Within HSE06 on r²SCAN+rVV10 geometries, layered hexagonal (held flat) AlN with Ca on 8.33% of the cation sites and Zr on 8.33% of the cation sites (clamped to the wurtzite phase's (0001) plane at -2% biaxial strain, one quasi-random Al40Ca4Zr4N48 cell) (remark: not checked against measurements) is found to have a highest filled level relative to the wurtzite film's (aligned at the anions) of 0.76 eV and a lowest empty level relative to the wurtzite film's (aligned at the anions) of 0.22 eV.
Within HSE06 on r²SCAN+rVV10 geometries, layered hexagonal (held flat) Al0.75Sc0.25N with O on 6.25% of the anion sites and compensating vacancies on 2.08% of the cation sites (clamped to the wurtzite phase's (0001) plane at -2% biaxial strain, one quasi-random Al35Sc12N45O3 cell) (remark: not checked against measurements) is found to have a highest filled level relative to the wurtzite film's (aligned at the anions) of 1.14 eV and a lowest empty level relative to the wurtzite film's (aligned at the anions) of -0.40 eV.
layered hexagonal GaN doped with 8.33 cat% In, held flat (in-plane cell vectors of the wurtzite phase's (0001) plane scaled by +1% biaxial strain, one special quasi-random Ga44In4N48 cell) was studied in HSE06 on r²SCAN+rVV10 geometries (remark: not checked against measurements), where its highest filled level relative to the wurtzite film's (aligned at the anions) equals 0.22 eV and its lowest empty level relative to the wurtzite film's (aligned at the anions) equals 0.27 eV.